Calculated properties

| crystal | symmetry | functional | d ln M/d ln V | bulk modulus of elasticity [GPa] |
|---|---|---|---|---|
| Mn<sub>5</sub>Ru<sub>6</sub>Ga | Cmmm | DFT-r2SCAN | 1.19 | 207 |
| MgFeIrO<sub>6</sub> | P-31c | r²SCAN+U | 0.39 | 167 |